DFT results

Zn10Rh2Y [No. 69] by DFT (r2SCAN) -> imaginary part of the interband dielectric function at 0.5 eV 123, imaginary part of the interband dielectric function at 0.75 eV 61, imaginary part of the interband dielectric function at 1 eV 46, imaginary part of the interband dielectric function at 1.25 eV 30, imaginary part of the interband dielectric function at 1.5 eV 20, imaginary part of the interband dielectric function at 2 eV 15
Ba2HfIrO6 [Fm-3m] by DFT (r2SCAN) -> imaginary part of the interband dielectric function at 3 eV 1.6, imaginary part of the interband dielectric function at 5 eV 4.1